{"formula": "pristine Co(0001)", "case": "O atom (in MoO2; bonded to Mo) of the adsorbed product of the step MoO2Cl* → MoO2* + Cl* (earlier: MoO2Cl2 dissociates at its bond to Cl), coverage 1.19 per nm²", "xc": "r2SCAN+rVV10", "remark": "the product may have lower forms", "r(O-Mo) [Å]": 1.69, "vertical position with respect to the top non-H surface atom prior to adsorption [Å]": 3.4}
{"formula": "the first transition state in the aqueous cleavage of the Si-N bond of Si(OH)2F-NHSiH3 (a cluster model of silicon nitride) by HF with H3O⁺", "case": "3 further explicit waters, etchant at 1 mol/L, its parts already together, associative path; at this point: Si-F forms and H transfer", "xc": "B3LYP-D4/C-PCM", "interatomic distance r(Si-N) for the bond to the departing group [Å]": 1.823, "absolute value of the imaginary frequency [cm^-1]": 198, "forming Si–F bond distance [Å]": 2.342, "angle between the forming bond and the leaving-group bond [deg]": 79}